Calculations on NiTc2O8 (#15) with r2SCAN meta-GGA yield a net magnetic moment of 0.00 μB per atom.

With DFT (PBE), we obtain for TmNiSi (#62) a formation energy of -0.85 eV per atom.